First-principles data

| Crystal | Symmetry | System | Theory | Theoretical VBM–CBM gap [eV] |
|---|---|---|---|---|
| GaInSc2O6 | P-6m2 | under 1.5 GPa pressure | PBEsol | 2.45 |